{"compound": "SrAu2Ga2", "space_group": "Cmme", "system": "Al substituting for Ga (5-fold site), 1 in 12", "method": "r²SCAN+D3(BJ)-ATM", "substitutional energy [eV]": -0.16}
{"compound": "Sn4GeSe5", "space_group": "I4, No. 79", "system": "substitutional Sb impurity at the Ge site, substituted fraction x = 1/4", "method": "HSE06", "remark": "doubtful: the cell isn't fully relaxed", "substitutional energy [eV]": 0.72}